At the r²SCAN+rVV10 level, the etch step (*O)3Si(CH3) + Cl(g) → (*O)3Si(CH2•) + HCl(g) (Cl• taking H) on OH-terminated SiO2(101) (α-cristobalite, single silanols, 4.9 OH nm⁻²) (cell area 1.63 nm²) shows a highest occupied orbital energy ε_HOMO of the slab relative to E_vac (post-step, any volatile product removed) of -6.41 eV, a lowest unoccupied energy level of the slab relative to vacuum after the reaction step and removal of any gaseous product of -3.18 eV and a Δμ⊥ per cell (outward positive, post-step minus pre-step surface, any gas product gone) of 0.00 e Å.